Simulation summary

orthorhombic K₂VBr₂F₄ (Fmmm) was studied in r2SCAN+U, where its V magnetic moment equals 0.78 μ_B.
MnInF3 (Ama2) was studied in HSE, where its computed bandgap equals 3.04 eV.
orthorhombic Sc₂Mg₂Hf₃ (Cmmm) was studied in r²SCAN, where its volume-normalized absorption cross section of a small nanosphere in water (400–700 nm) equals 21 μm²/μm³ and its volume-normalized absorption cross section of a small nanosphere in water (700–1350 nm) equals 4.2 μm²/μm³.
Within r²SCAN, orthorhombic La₂Rh₂CuGe₃ (Amm2) is found to have a stiffness matrix element C11 of 200 GPa, a stiffness matrix element C12 of 72.0 GPa, a stiffness matrix element C13 of 76.5 GPa, a stiffness matrix element C22 of 177 GPa, a stiffness matrix element C23 of 78.5 GPa and a stiffness matrix element C33 of 167 GPa.
Within r2SCAN+rVV10, monoclinic La₆Si₂AsTe₃ (C2/m) is found to have an interband contribution to ε2 at 0.5 eV of 0.37, an interband contribution to ε2 at 0.75 eV of 1.2, an interband contribution to ε2 at 1 eV of 6.4, an interband contribution to ε2 at 1.25 eV of 9.1, an interband contribution to ε2 at 1.5 eV of 8.8 and an interband contribution to ε2 at 2 eV of 5.8.
tetragonal tin(IV) fluoride (I4/mmm) was studied in r2SCAN+rVV10, where its average Bader volume of Sn equals 9.3 Å3 and its average Bader volume of F equals 13.5 Å3.
Within r2SCAN+U, triclinic MgCo₄P₁₂O₃₆ (P1) is found to have a Bader partial charge averaged over Mg sites of 1.77 e, a Bader partial charge averaged over Co sites of 1.74 e, a Bader partial charge averaged over P sites of 3.88 e and a Bader partial charge averaged over O sites of -1.53 e.
tetragonal LaCoPdAs₂ (P4/nmm) was studied in r²SCAN (remark: metallic, and in good metals electrons carry most of the heat), where its B/G ratio equals 2.10, its longitudinal speed of sound equals 4.98 km s⁻¹, its transverse wave speed cT equals 2.69 km s⁻¹, its mean sound speed equals 3.00 km s⁻¹, its θ_Debye equals 342 K and its minimum lattice thermal conductivity equals 0.84 W/mK.
Within r2SCAN+rVV10, cubic TaSeAt (F4̄3m) is found to have a density of states at the Fermi level of 0.64 per eV per atom.
orthorhombic KPb₂LaCl₈ (Pmmm) was studied in r2SCAN+rVV10, where its Bader partial charge averaged over K sites equals 0.86 e, its Bader partial charge averaged over Pb sites equals 1.38 e, its Bader partial charge averaged over La sites equals 2.15 e and its Bader partial charge averaged over Cl sites equals -0.72 e.
Within r²SCAN, orthorhombic CuHfTiS₄ (Imma) is found to have a zz component of the Cu electric-field-gradient tensor in its principal axis system of -1.26 ×10²¹ V/m², a ηQ(Cu) of 0.64, a modulus of the copper nuclear quadrupole coupling e²Qq/h of 6.68 MHz, a position of the highest-frequency peak in the copper NQR spectrum of 3.56 MHz, a zz component of the Hf electric-field-gradient tensor in its principal axis system of 3.32 ×10²¹ V/m² and a ηQ(Hf) of 0.68.
monoclinic Ba₂Pt₆InGe (C2/m) was studied in r²SCAN, where its density of states at the Fermi level equals 0.33 per eV per atom.
Within r²SCAN, RuAl3 (Cmcm) is found to have an unscreened plasma frequency of 4.21 eV, a root-mean-square Fermi velocity of 5.24 ×10⁵ m/s, a λ × ρ0 of 16.8 ×10⁻¹⁶ Ω m², a minimum plasma frequency of 2.73 eV, a maximum plasma frequency of 5.50 eV and a figure of merit ρλ along the optimal transport axis of 10.0 ×10⁻¹⁶ Ω m².
rhombohedral W₂MnFe₃ (R3̄m) was studied in r²SCAN, where its net magnetic moment μ equals 0.00 μ_B/atom.
hexagonal strontium nitride bromide (P6₃/mmc) was studied in r2SCAN+rVV10, where its closest Sr–N contact distance equals 2.62 Å and its closest Sr–Br contact distance equals 3.24 Å.
monoclinic K₃Ba₂NpO₆ (C2/m) was studied in r2SCAN+U, where its number of electrons in occupied 5f states per Np atom equals 3.6, its barycentre of the filled part of the Np 5f band referenced to the valence band edge Ev equals -1.60 eV, its number of electrons in occupied 2p states per O atom equals 5.0 and its barycentre of the filled part of the O 2p band referenced to the valence band edge Ev equals -2.56 eV.